Calculated properties

HSE06 hybrid DFT predicts that I substituting for Se in rhombohedral Bi$_{2}$Se$_{3}$ (R$\bar{3}$m, no. 166) (6c site, 3-fold coordinated by bismuth, average site–Bi distance 2.85 Å) has a nearest-neighbour I–Bi distance, charge state +1 of 3.18 angstrom and an off-center distance of the I dopant, charge state +1 of 0.23 angstrom.